DFT results

With DFT (LDA), we obtain for a (001)-oriented film of MoNi₂ intermetallic (approximately 8 Å in thickness, {0001}-oriented in the parent hexagonal frame, platinum in place of the outermost nickel) an E_vac − EF of 5.5 eV.
With DFT-HSE06, we obtain for a 2D form of AgP₂F₁₂ an E_vac − EF of 10.3 eV.
Calculations on a (110)-oriented film of LaIn intermetallic (thickness t ≈ 14 Å) with DFT-r2SCAN yield an E_vac − EF of 3.1 eV.
Calculations on a neutral F vacancy (V_F) in a sheet of Ti₂CF₂ (45 atoms per supercell) with DFT-PBEsol (remark: doubtful) yield an E_vac − EF of 4.5 eV.
Calculations on the (100) facet of Mg₂Pd₅Al intermetallic [Pbam, orthorhombic] (thickness t = 5.4 Å) with DFT-r2SCAN yield an E_vac − EF of 4.0 eV.
Calculations on the (112̄0) facet of Nb₂Ru intermetallic [P3̄m1, trigonal] (thickness t = 4.5 Å) with MS-PBEl yield an E_vac − EF of 4.2 eV.
Calculations on the (110) facet of YPtPdIn intermetallic [F4̄3m, cubic] (thickness t = 4.7 Å) with DFT-HSE06 yield an E_vac − EF of 3.3 eV.
With DFT-HSE06, we obtain for the (100) facet of Ag₃Cu intermetallic [P4/nmm, tetragonal] (thickness t = 4.3 Å) an E_vac − EF of 4.1 eV.
With DFT-HSE06, we obtain for the (112̄0) facet of CoPdNi₂ intermetallic [P3m1, trigonal] (thickness t = 6.4 Å) (remark: doubtful: the run may have ended in a false, metastable or unconverged electronic or spin state) an E_vac − EF of 4.2 eV.
With mBEEF, we obtain for the (100) facet of RuWO₅ (ruthenium tungsten oxide) [Pmma, orthorhombic] (thickness t = 3.8 Å) an E_vac − EF of 5.0 eV.
With DFT-PBEsol, we obtain for the (101̄0) facet of Sr₂NiCu intermetallic [P6₃/mmc, hexagonal] (thickness t = 7.2 Å) an E_vac − EF of 2.9 eV.
Calculations on the (110) facet of Mg₂Y₂Cu intermetallic [Ibam, orthorhombic] (thickness t = 11.5 Å) with r²SCAN-L yield an E_vac − EF of 3.3 eV.
With DFT-PBEsol, we obtain for the (110) facet of ZrNbRu₂ intermetallic [Fm3̄m, cubic] (thickness t = 6.7 Å) an E_vac − EF of 4.4 eV.
With DFT-r2SCAN, we obtain for the (001) surface of Rh2Zn [I4/mmm] (5.5 Å film) an E_vac − EF of 5.1 eV.
With HSEsol, we obtain for the (100) facet of CaPdAgSi₂ (calcium palladium silver silicide) [I4̄m2, tetragonal] (thickness t = 6.3 Å) an E_vac − EF of 4.2 eV.
Calculations on Sb substituting for Se (site 5 of 6) in a sheet of Pt2SSe3 (16.7% Sb) with MVS (remark: doubtful) yield an E_vac − EF of 6.3 eV.
With BEEF-vdW, we obtain for the (110) facet of YTi₂Co₃ intermetallic [P4/mmm, tetragonal] (thickness t = 10.5 Å) an E_vac − EF of 3.7 eV.
With DFT-PBEsol, we obtain for the (110) facet of Hf₅Zn₃ intermetallic [P4/mmm, tetragonal] (thickness t = 9.0 Å) an E_vac − EF of 4.2 eV.
Calculations on the (101̄1) facet of Ta₆Mo intermetallic [R3̄, rhombohedral] (thickness t = 8.2 Å) with DFT-HSE06 yield an E_vac − EF of 3.9 eV.
Calculations on the (100) facet of BaIr₂Sn₂ intermetallic [P4/nmm, tetragonal] (thickness t = 4.5 Å) with DFT-r2SCAN yield an E_vac − EF of 3.3 eV.
With DFT (LDA), we obtain for the (112̄0) facet of ScMoC₂ (scandium molybdenum carbide) [P6₃/mmc, hexagonal] (thickness t = 7.8 Å) an E_vac − EF of 3.9 eV.
Calculations on the (101̄0) facet of Pt₂Si₃ (platinum silicide) [P6₃/mmc, hexagonal] (thickness t = 10.1 Å) with DFT (LDA) yield an E_vac − EF of 5.1 eV.
With DFT-PBEsol, we obtain for the (100) facet of Y₅PtS₄ (yttrium platinum sulfide) [I4/mmm, tetragonal] (thickness t = 7.8 Å) an E_vac − EF of 3.1 eV.
Calculations on the (100) facet of TiRhPtZn intermetallic [I4̄m2, tetragonal] (thickness t = 6.0 Å) with vdW-DF2 yield an E_vac − EF of 4.8 eV.